Calculated properties

Task: estimate the rev-vdW-DF2 with spin-orbit coupling result for a 4-layer stack of MoS2 in AbA BcB AbA BcB stacking (sites lettered from the bottom, anions in capitals) (remark: not checked against measurements).
Answer: electrostatic potential offset of layer 2 relative to layer 1 (averaged over each layer's atoms, layers labelled from the bottom) -51.2 mV, electrostatic potential offset of layer 3 relative to layer 2 (averaged over each layer's atoms, layers labelled from the bottom) 60.1 mV and electrostatic potential offset of layer 4 relative to layer 3 (averaged over each layer's atoms, layers labelled from the bottom) -70.0 mV

Q: What does rev-vdW-DF2 give for a 4-layer stack of WS2 in AbA CaC AbA BaB stacking (sites lettered from the bottom, anions in capitals) (remark: not checked against measurements)?
A: The electrostatic potential offset of layer 2 relative to layer 1 (averaged over each layer's atoms, layers labelled from the bottom) is 68.4 mV, the electrostatic potential offset of layer 3 relative to layer 2 (averaged over each layer's atoms, layers labelled from the bottom) is -60.8 mV and the electrostatic potential offset of layer 4 relative to layer 3 (averaged over each layer's atoms, layers labelled from the bottom) is -8.8 mV.

Q: What does rev-vdW-DF2 give for a 5-monolayer-thick WSe2 film stacked AbA/BcB/AbA/CaC/AcA from bottom to top (registry given bottom first, anions in caps) (remark: not checked against measurements)?
A: The electrostatic potential offset of layer 2 relative to layer 1 (averaged over each layer's atoms, layers labelled from the bottom) is -40.7 mV, the electrostatic potential offset of layer 3 relative to layer 2 (averaged over each layer's atoms, layers labelled from the bottom) is 51.5 mV, the electrostatic potential offset of layer 4 relative to layer 3 (averaged over each layer's atoms, layers labelled from the bottom) is 52.4 mV and the electrostatic potential offset of layer 5 relative to layer 4 (averaged over each layer's atoms, layers labelled from the bottom) is -9.2 mV.